crystal & theory & d_min(C–Al), adsorbate C to surface Al [Å] & d_max(C-C) within the adsorbate [Å] \\
\hline
adsorbed cyclo[C(CHCH)CCCHCH] on the Al-terminated NiAl(100) surface & rev-vdW-DF2 & 2.02 & 1.50 \\